{"formula": "HfN₃Zr₂", "sg": "Immm, orthorhombic", "xc": "PET-OMAD-S (machine-learned potential)", "volume [Å³/atom]": 11.6}
{"formula": "Mg₃Tl₂Zr₃", "sg": "Amm2, orthorhombic", "xc": "LDA", "lattice constant a [Å]": 4.899, "lattice constant b [Å]": 6.450, "lattice constant c [Å]": 10.65}
{"formula": "Ga₄InP₅", "sg": "R3m, rhombohedral", "xc": "LDA", "hole mass (harmonic mean over directions) [m_e]": 0.244}
{"formula": "GeSr₂(010) slab", "sg": "Pnma, orthorhombic", "case": "film 10.2 angstroms in thickness", "xc": "PBEsol", "work function [eV]": 2.73}